* Cu2Rb2SSe [Amm2]: HISS theoretical lowest direct bandgap 3.075 eV